1. NiSn(BO3)2 [R-3]: r2SCAN+U rms displacement along one axis at 0 K (Ni) 0.038 Å, rms displacement along one axis at 0 K (Sn) 0.030 Å, rms displacement along one axis at 0 K (B) 0.050 Å, rms displacement along one axis at 0 K (O) 0.052 Å
2. AgAlSiS4 [I-4]: DFT-r2SCAN (remark: signs depend on the cell's orientation) Pockels coefficient (r41) 2.61 pm/V, Pockels coefficient (r63) 1.99 pm/V, Pockels coefficient (r13) -0.37 pm/V, Pockels coefficient (r51) -0.12 pm/V